DFT results

We ran r²SCAN on HSE06 geometries on substitutional Sn on the Si site complexed with substitutional Sn on the Si site in alpha-quartz SiO₂ (space group P3₂21) (-1 charge state, S = 1/2, symmetry close to C1) (remark: a lower, rearranged state exists) and found that its spin population summed over all O atoms is 0.61 electrons, its spin population summed over all Si atoms is 0.01 electrons and its spin population summed over all Sn atoms is 0.37 electrons.
When Se on Si's site next to interstitial O in diamond cubic Si (space group Fd-3m) (charge +1, spin 1/2, about Cs symmetry) is calculated with r²SCAN on HSE06 geometries (remark: probably depends on the cell's size), the spin population summed over all O atoms is 0.01 electrons, the spin population summed over all Se atoms is 0.02 electrons and the spin population summed over all Si atoms is 0.97 electrons.